Calculated properties

Within SevenNet-l3i5 (machine-learned potential), Sc4Sb3Se (No. 25) is found to have a mean atomic volume of 24.7 Å3/atom.
ordered KAl0.5In0.5Te2 (No. 121) was studied in r2SCAN, where its E_form equals -0.93 eV atom⁻¹.
Within r2SCAN, AlTi (No. 123) (lattice parameters set to MnAl values) (remark: without LO-TO splitting) is found to have a maximum zone-center phonon frequency (no LO-TO splitting) of 401 cm-1.
MgRaPH (No. 156) (+1% biaxial (0001) strain at constant perpendicular cell length) was studied in HSEsol (remark: without LO-TO splitting), where its maximum zone-center phonon frequency (no LO-TO splitting) equals 986 cm-1.